Computed values

Calculations on MnRb₂F₄ in Fmmm, No. 69 with PBEsol+U yield a magnetic moment per atom of 0.00 Bohr magnetons per atom.